formula; method; remark; activation enthalpy at 298 K (from separated reactants, singlet path) [kJ/mol]
homogeneous gas reaction in which SiH2I2 and SiCl(CH3)3 swap ligands to yield SiH2ClI and SiI(CH3)3; CCSD(T)//ωB97X-D3(BJ); "not checked against measurements; its basis overbinds saddles with such heavy atoms, so the barrier is probably too low"; 171.3